Computed values

orthorhombic Hf0.5Zr0.5O2 between TiN(111) electrodes with 5.6 more O per nm², O atom (bonded to 2 Hf at 2.11 to 2.33 Å, 1 Zr at 2.21 Å and 1 La at 2.36 Å; bonded to the added La; 4.1 Å into the orthorhombic Hf0.5Zr0.5O2 from the electrode's outer plane that the polarization points away from) at La on Zr's site (2.9 Å into the orthorhombic Hf0.5Zr0.5O2 from the electrode's outer plane that the polarization points away from) in a stack / r2SCAN meta-GGA (remark: one small model of the interface; the oxide has a head-to-head domain wall) / topological (Bader) charge of O in the ground state -1.37 e / increase in electron population on the core-hole atom from states within about 1 eV of the Fermi energy 0.00
distorted, bare (100) slab of cubic TaN, In atom (bonded to 3 C, and to N of the surface) of intact adsorbed InMe3, adsorbate coverage of 0.65 per nm² / RPBE ΔSCF on r2SCAN+rVV10 geometries (remark: not checked against measurements; the thin slab distorts; the surface is metastable, as it has a lower form; the slab is probably too thin, so it may be 0.4 eV off; at best metastable, as a reacted form is lower) / work-function-corrected In 3d5/2 core-level shift relative to In bonded to 3 C in gaseous InMe3 (adsorbate-free surface Φ added) -2.15 eV
clean Co(0001) surface, band of the antisymmetric Co-O stretch of O bonded to three Co and Mo (one mode per cell) at the reacting site after the step MoOCl4 → MoOCl3* + Cl*, in-plane cell area of 0.8 nm² / rev-vdW-DF2 (remark: not checked against measurements; the product may have lower forms) / IR intensity per cell with the field normal to the surface 0.0 km/mol
the aqueous cleavage of the Sn-O bond of Sn(OH)-OSnOH (a cluster model of SnO) by acid hydrolysis with H3O⁺, 3 further explicit waters, etchant at 1 mol/L, hydrolysis / r2SCAN-D4/SMD//B3LYP-D4 (remark: this method missed its lab check; rough, as its top isn't a saddle; the metal has fewer neighbors than in many solids, so may react far more easily than its film; the metal may hold too few waters; ωB97M-V's barriers on metals are below measured ones; forms with a further bridge, which can be much lower, were left out) / Gibbs free energy barrier at 25 °C (largest rise from the reactants or any preceding minimum) 37.4 kJ/mol / log10 of the per-bond transition state theory rate in s⁻¹ at 25 °C in 1 M etchant 6.2
Si(111) with every top Si atom bearing a single H, etch step Cl2(g) → Cl (on a further Si) + Cl (on a further Si), with the surface's Si-Si and Si-Si parted, and Si-H formed (the first reaction of Cl2 near the Si-Si back bond of (*Si)2SiCl2; once the site has reacted with 1 HCl), surface area of 1.15 nm² per cell / rev-vdW-DF2//r2SCAN+rVV10 (remark: r2SCAN+rVV10 missed its lab check on barriers; another bond may react more easily) / activation barrier relative to the adsorbed state 0.54 eV / ETS relative to the separated reactants 0.27 eV / reverse activation energy 1.24 eV / largest cumulative energy rise between any state and a later one on the reaction pathway 0.54 eV
clean rutile GeO2 (110) surface, ordered monolayer of the phosphonic acid C8H19O3P (R-PO(OH)2 → RPO3H* + H*, R = octyl, H* on a surface anion) / rev-vdW-DF2 (remark: not checked against measurements; sensitive to the slab's thickness; a small difference, which magnifies errors; at one density or more, a proton has passed between the heads, so the equation gives their average form) / reaction energy ΔEr per molecule inserted into the monolayer (from 2.80 to 3.74 molecules/nm², negative if downhill) -1.7 eV
short-circuited TiN(111)/HfO2(001)/TiN(111) capacitor with a polar Pca2_1 film and Ti-terminated electrodes, 8 cation planes thick, rock-salt TiN strained to fit the film, abrupt single-domain model, polarization counted from cubic fluorite, with 1 O removed for each outermost cation at its top interface, polarized away from the top interface, planes counted from the interface that the polarization points away from / r2SCAN+rVV10 (remark: not checked against measurements) / average Bader charge of the cations in cation plane 1 1.55 e / average Bader charge of the cations in cation plane 2 2.65 e / average Bader charge of the cations in cation plane 3 2.66 e / average Bader charge of the cations in cation plane 4 2.66 e / average Bader charge of the cations in cation plane 5 2.66 e / average Bader charge of the cations in cation plane 6 2.65 e
amorphous Al2O3 bearing 7.2 OH groups per square nanometer, C atom (bonded to 3 H and C; one of 8 alike) of intact adsorbed Hf(OiPr)4, adsorbate coverage of 0.45 per nm² / r2SCAN ΔSCF on r2SCAN+rVV10 geometries (remark: its lab check passed, but had no case like this; one small patch, and a learned potential made the glass; the surface is metastable, as it has a lower form) / BE(C 1s) relative to E_vac of the surface prior to adsorption (single-line experimental calibration) 289.44 eV
CH3CH2I(a) → C2H5(a) + I(a) on the Ru(0001) surface with a preadsorbed oxygen density of 9.8 atoms/nm², in-plane cell area 1.02 nm² / optB88-vdW//rev-vdW-DF2 (remark: not checked against measurements; the layer rearranges into a higher form than its reference, and a lower one may exist) / ΔEr (each adsorbed species calculated separately) -0.43 eV
the reaction CCHCHCHCC* + O* → CCCHCHCC* + OH* on Ir(100) / harmonic transition-state theory on RPBE//rev-vdW-DF2 / log10 k_fwd (s⁻¹ per site, unit coverages) at 200 °C -1.1 / log10 k_fwd (s⁻¹ per site, unit coverages) at 300 °C 1.5 / log10 k_fwd (s⁻¹ per site, unit coverages) at 400 °C 3.4 / lg(k_rev/s⁻¹) at 300 °C, site-normalised, unit coverages -1.4
bixbyite indium oxide, In-site Co (Co(In)), at the In site with 6 O neighbors (average distance 2.18 Å), spin moment 1 μB in the +1 charge state and 2 μB in the 0 charge state, with the 0 charge state in a metastable structure / DD-r2SCAN (remark: a lower electronic state was found; such values missed their lab check) / lattice relaxation energy in charge state +1, starting from the relaxed structure of charge state 0 0.90 eV / S (q = +1, from the q = 0 geometry) 21 / effective phonon frequency ħΩ for charge state +1 in the +1/0 configuration coordinate diagram 39 meV / lattice relaxation energy in charge state 0, starting from the relaxed structure of charge state +1 1.08 eV / S (q = 0, from the q = +1 geometry) 27 / effective phonon frequency ħΩ for charge state 0 in the +1/0 configuration coordinate diagram 36 meV
glassy Ga2O3, O atom (bonded to 3 Ga; 1.93 Å from the defect) at an O vacancy (charge +2; the missing O was bonded to 3 Ga; nearest metals Ga at 1.8 Å, Ga at 2.1 Å, Ga at 2.4 Å, Ga at 2.8 Å and Ga at 3.3 Å) / LAK on r2SCAN geometries (remark: such values missed their lab check; a learned potential made the glass; the structure isn't a minimum in HSE06; includes a lasting rearrangement of the glass) / C_Q (e²qQ/h) of ¹⁷O 5.67 MHz
F-terminated amorphous HfO2 (6.7 F nm⁻²), C atom (bonded to 3 H and Al; C-Al 1.94 Å) of intact adsorbed AlMe3, adsorbate coverage of 0.84 per nm² / r2SCAN on r2SCAN+rVV10 geometries (remark: one small patch, and a learned potential made the glass; the surface is metastable, as it has a lower form) / Q_Bader of C (ground state) -0.75 e / q_Bader(C) with the core hole (hole charge included) -1.40 e / Bader electrons gained by the adsorbate upon core-hole creation (overestimates the charge transfer) 0.11
short-circuited RuO2(100)/HfO2(001)/RuO2(100) capacitor with a polar Pca2_1 film and O-terminated electrodes, 8 cation planes thick, rutile RuO2 strained to fit the film, abrupt single-domain model, polarization counted from cubic fluorite, polarized from bottom to top, with one O moved from the film's outermost layer into the electrode at the top interface, one per 79 Å², neutral cell, planes counted from the interface that the polarization points away from / r2SCAN+rVV10 (remark: not checked against measurements; an electrode reconstructed) / average Bader charge of the cations in cation plane 1 2.64 e / average Bader charge of the cations in cation plane 2 2.66 e / average Bader charge of the cations in cation plane 3 2.66 e / average Bader charge of the cations in cation plane 4 2.66 e / average Bader charge of the cations in cation plane 5 2.66 e / average Bader charge of the cations in cation plane 6 2.65 e
ZrO2 (polar orthorhombic, No. 29) doped with Y on 6.25% of cation sites and Cl on 3.12% of anion sites, σ = 0, Zr30Y2O62Cl2 SQS (one configuration), monodomain, direction 1 = longest axis, direction 3 = +P defined from the fluorite structure / DFT (PBEsol) (remark: not checked against measurements) / 33 component of the piezoelectric stress tensor e -1.87 C/m2 / 31 component of the piezoelectric stress tensor e -1.61 C/m2 / 32 component of the piezoelectric stress tensor e -1.96 C/m2 / 15 component of the piezoelectric stress tensor e -0.26 C/m2 / 24 component of the piezoelectric stress tensor e 0.70 C/m2
ZrSi2 (space group Cmcm), Cd on Zr's site / optB86b-vdW on r2SCAN geometries (remark: not checked against measurements) / Cd impurity formation energy, referenced to bulk Cd and bulk Zr 4.63 eV